Computed values

Rb5Li6B11O22 [C2]
functional: r²SCAN0
a-axis lattice constant: 11.585 Å
b lattice parameter: 7.067 Å
c-axis length: 13.704 Å
lattice angle β: 107.06 °